Computed values

## the gas-phase ion-pair formation e⁻ + FeCpEt(CO)2 → FeCpEt(CO)⁻ (rearranged) + CO⁺ + e⁻
ωB97M-V//ωB97X-D3(BJ) results
remark: not checked against measurements; the double hybrid and the other functionals disagree
E_th (thermochemical, 0 K): 14.38 eV

## gas-phase dissociative electron attachment e⁻ + V(NtBu)Br3 → VBr3⁻ + NtBu
PBE0-D3(BJ)//ωB97X-D3(BJ) results
remark: not checked against measurements; the double hybrid and the other functionals disagree
E_th (thermochemical, 0 K): 0.58 eV

## gas-phase dissociative electron attachment e⁻ + Fe(acac)3 → Fe(acac)2 + acac⁻, acac: acetylacetonato
ωB97M-V//ωB97X-D3(BJ) results
remark: not checked against measurements
E_th (thermochemical, 0 K): -0.64 eV

## the gas-phase dissociative electron attachment e⁻ + TeMe(NHtBu) → TeMe + NHtBu⁻
ωB97M-V//ωB97X-D3(BJ) results
remark: not checked against measurements
E_th (thermochemical, 0 K): 1.26 eV

## gas-phase dissociative electron attachment e⁻ + MgCl(NEtMe) → Mg(NEtMe) + Cl⁻
B2GP-PLYP-D3(BJ)//ωB97X-D3(BJ) results
remark: not checked against measurements
E_th (thermochemical, 0 K): 1.30 eV

## the gas-phase dissociative ionization e⁻ + GeMe3(dmp) → GeMe3 + dmp⁺ (rearranged) + 2 e⁻, dmp: 3-dimethylaminopropyl
r2SCAN-D4//ωB97X-D3(BJ) results
remark: not checked against measurements
E_th (thermochemical, 0 K): 8.16 eV

## gas-phase ion-pair formation e⁻ + HfF(NMe2)2 → HfF(NMe2)⁻ + NMe2⁺ (rearranged) + e⁻
r2SCAN-D4//ωB97X-D3(BJ) results
remark: not checked against measurements
E_th (thermochemical, 0 K): 9.46 eV

## the gas-phase dissociative electron attachment e⁻ + ZnH(OSiMe3) → ZnH + OSiMe3⁻
CCSD(T)//ωB97X-D3(BJ) results
remark: not checked against measurements
E_th (thermochemical, 0 K): 1.83 eV

## gas-phase ion-pair formation e⁻ + Te(NHMe)(NEtMe) → Te(NEtMe)⁻ + NHMe⁺ (rearranged) + e⁻
CCSD(T)//ωB97X-D3(BJ) results
remark: not checked against measurements
E_th (thermochemical, 0 K): 6.30 eV

## gas-phase ion-pair formation e⁻ + HfI(NMe2) → HfI⁻ + NMe2⁺ (rearranged) + e⁻
r2SCAN-D4//ωB97X-D3(BJ) results
remark: not checked against measurements
E_th (thermochemical, 0 K): 9.13 eV

## gas-phase dissociative electron attachment e⁻ + Sn(MeCp)2 → Sn(MeCp)⁻ (rearranged) + MeCp
B2GP-PLYP-D3(BJ)//ωB97X-D3(BJ) results
remark: not checked against measurements
E_th (thermochemical, 0 K): 2.12 eV

## dissociative electron attachment to gas-phase ZrCl₄(AsH₃) yielding ZrCl₃(AsH₃)⁻ + Cl
CCSD(T)//ωB97X-D3(BJ) results
remark: not checked against measurements
E_th (thermochemical, 0 K): 3.46 eV

## gas-phase dissociative ionization e⁻ + Te(tBu)Cl → Te(tBu) + Cl⁺ + 2 e⁻
B2GP-PLYP-D3(BJ)//ωB97X-D3(BJ) results
remark: not checked against measurements
E_th (thermochemical, 0 K): 15.56 eV

## the gas-phase ion-pair formation e⁻ + Cu(acac)(C2Me2) → Cu(C2Me2)⁺ + acac⁻ + e⁻, C2Me2: 2-butyne, acac: acetylacetonato
B2GP-PLYP-D3(BJ)//ωB97X-D3(BJ) results
remark: not checked against measurements
E_th (thermochemical, 0 K): 7.70 eV

## the gas-phase dissociative ionization e⁻ + BMe2(dmp) → BMe2⁺ + dmp + 2 e⁻, dmp: 3-dimethylaminopropyl
ωB97M-V//ωB97X-D3(BJ) results
remark: not checked against measurements
E_th (thermochemical, 0 K): 10.85 eV

## gas-phase dissociative ionization e⁻ + P(OH)(OiPr)2 → P(OiPr)2⁺ + OH + 2 e⁻
r2SCAN-D4//ωB97X-D3(BJ) results
remark: not checked against measurements
E_th (thermochemical, 0 K): 10.34 eV

## gas-phase dissociative electron attachment e⁻ + NbCl4(NHtBu) → NbCl4⁻ + NHtBu
ωB97M-V//ωB97X-D3(BJ) results
remark: not checked against measurements
E_th (thermochemical, 0 K): -0.14 eV

## gas-phase ion-pair formation e⁻ + Ge(NMe2)2 → Ge(NMe2)⁻ + NMe2⁺ (rearranged) + e⁻
PBE0-D3(BJ)//ωB97X-D3(BJ) results
remark: not checked against measurements; a ground state's spin is unsure
E_th (thermochemical, 0 K): 8.27 eV

## gas-phase dissociative ionization e⁻ + GaMe3(SMe2) → GaMe2(SMe2)⁺ + CH3 + 2 e⁻
CCSD(T)//ωB97X-D3(BJ) results
remark: not checked against measurements
E_th (thermochemical, 0 K): 8.26 eV

## the gas-phase ion-pair formation e⁻ + Co(EtCp)(OH) → Co(OH)⁺ + EtCp⁻ + e⁻
ωB97M-V//ωB97X-D3(BJ) results
remark: not checked against measurements
E_th (thermochemical, 0 K): 9.80 eV

## the gas-phase dissociative electron attachment e⁻ + Ni(vtms)(CO)3 → Ni(vtms)(CO)2⁻ + CO, vtms: vinyltrimethylsilane
r2SCAN-D4//ωB97X-D3(BJ) results
remark: not checked against measurements; the double hybrid and the other functionals disagree
E_th (thermochemical, 0 K): 0.17 eV

## gas-phase dissociative ionization e⁻ + InMe2(NMe2) → InMe2 + NMe2⁺ (rearranged) + 2 e⁻
CCSD(T)//ωB97X-D3(BJ) results
remark: not checked against measurements
E_th (thermochemical, 0 K): 8.54 eV

## gas-phase dissociative ionization e⁻ + SiF3(NHtBu) → SiF2(NHtBu)⁺ + F + 2 e⁻
CCSD(T)//ωB97X-D3(BJ) results
remark: not checked against measurements
E_th (thermochemical, 0 K): 14.09 eV

## gas-phase dissociative electron attachment e⁻ + Mo(NtBu)Me → Mo(NtBu) + CH3⁻
CCSD(T)//ωB97X-D3(BJ) results
remark: not checked against measurements; some of this molecule's thresholds have a large triples correction; a ground state's spin is unsure; spin-contaminated
E_th (thermochemical, 0 K): 2.70 eV

## gas-phase ion-pair formation e⁻ + BCl3(PMe3) → BCl3⁻ + PMe3⁺ + e⁻
CCSD(T)//ωB97X-D3(BJ) results
remark: not checked against measurements
E_th (thermochemical, 0 K): 8.62 eV

## gas-phase dissociative ionization e⁻ + Cu(OtBu) → Cu + OtBu⁺ (rearranged) + 2 e⁻
CCSD(T)//ωB97X-D3(BJ) results
remark: not checked against measurements
E_th (thermochemical, 0 K): 8.86 eV

## gas-phase dissociative ionization e⁻ + S(NMe2)2 → S(NMe2)⁺ + NMe2 + 2 e⁻
ωB97M-V//ωB97X-D3(BJ) results
remark: not checked against measurements
E_th (thermochemical, 0 K): 9.77 eV

## gas-phase dissociative electron attachment e⁻ + Y(vinyl)3 → Y(vinyl)2⁻ + C2H3
B2GP-PLYP-D3(BJ)//ωB97X-D3(BJ) results
remark: not checked against measurements
E_th (thermochemical, 0 K): 2.81 eV

## gas-phase ion-pair formation e⁻ + Mo(vtms)(CO)5 → Mo(vtms)(CO)4⁻ + CO⁺ + e⁻, vtms: vinyltrimethylsilane
B2GP-PLYP-D3(BJ)//ωB97X-D3(BJ) results
remark: not checked against measurements
E_th (thermochemical, 0 K): 13.75 eV

## gas-phase dissociative electron attachment e⁻ + Ti(SiMe3)(OMe)3 → Ti(OMe)3 + SiMe3⁻
PBE0-D3(BJ)//ωB97X-D3(BJ) results
remark: not checked against measurements
E_th (thermochemical, 0 K): 1.23 eV

## gas-phase dissociative electron attachment e⁻ + Y(NH2)(NMe2)2 → Y(NMe2)2⁻ + NH2
CCSD(T)//ωB97X-D3(BJ) results
remark: not checked against measurements
E_th (thermochemical, 0 K): 3.23 eV

## gas-phase dissociative ionization e⁻ + Ti(SiH3)(NMe2)3 → Ti(NMe2)3⁺ + SiH3 + 2 e⁻
B2GP-PLYP-D3(BJ)//ωB97X-D3(BJ) results
remark: not checked against measurements
E_th (thermochemical, 0 K): 8.01 eV